We ran vdW-DF2 on a 2D sheet of Cu$_{2}$MoCl$_{6}$ (No. 146) (2-layer slab) and found that its E$_{vac}$ − E$_{F}$ is 5.9 eV. When a neutral silicon vacancy defect (VSi) in TiNbSi$_{2}$As$_{2}$ (No. 99) (pure-element reservoirs, 24-atom supercell) is calculated with HSE06 (remark: doubtful: it includes the strain energy of another functional's geometry), the formation energy is 2.3 eV. When ordered W$_{0.5}$Mo$_{0.5}$S$_{0.5}$Te$_{1.5}$ (No. 11) is calculated with HSE06, the theoretical bandgap is 1.1 eV. We ran HSE06 on ordered Ba$_{0.875}$Ca$_{0.125}$Pb$_{2}$ (No. 6) and found that its E$_{form}$ is -0.5 eV atom⁻¹. When the (10-11) surface of Ba2Ag6In (P-3m1) (8.2 Å film) is calculated with BLYP, the theoretical bandgap is 0.0 eV. When the (100) facet of LaSeCl (No. 62) (11.3 Å thick) is calculated with PBEsol, the surface energy σ is 0.7 J/m². When substitutional tin on the indium site (SnIn) in PaRu$_{2}$In (No. 139) (doped with 12.5% tin and biaxially strained by -0.8% in the (001) plane) is calculated with PBEsol (remark: doubtful: the average over energy may be far from the value at the Fermi level itself, and can even change the other way), the near-Fermi-level density of states (DOS, window half-width ≈ 0.4 eV) is 1.083 states/eV per atom. We ran r2SCAN on a Bi-for-Al substitution in monoclinic WAlO4 (tungsten aluminum oxide) (C2/m, No. 12) (1/8 substitution) and found that its lattice parameter a is 9.259 Å, its length of lattice vector b is 5.804 Å, its lattice parameter c is 4.623 Å, its ⟨d$_{NN}$⟩ (dopant site, 6-fold coordination) is 2.244 Å and its relative change in volume per atom is 4.462 %.